Simulation summary

VWB4 (space group Pmmm), -2% uniaxial strain along [100] | r2SCAN+SOC | volume: 8.2 Å³ per atom
Cu3AsS3Se (space group Cm), -0.75% biaxial strain parallel to (010) | r2SCAN | longest distance from S to its first shell of neighbours: 2.296 Å | strain normal to the (010) plane: 0.638 %
ordered Ta0.5Nb0.5C (space group P-3m1), at p = 16 GPa | LDA (remark: doubtful) | density of states within about 0.2 eV of the Fermi level: 0.461 states/eV per atom
cubic strontium titanate (space group Pm-3m), sheared by +1.5% between the [001] and [110] axes | HSE06+BSE | median energy of the optical transitions: 5.874 eV